Computed values

Compound  Space group  Method  Volume [A^3/atom]
LaBaAgTe<sub>3</sub>  No. 63  r²SCAN+rVV10  34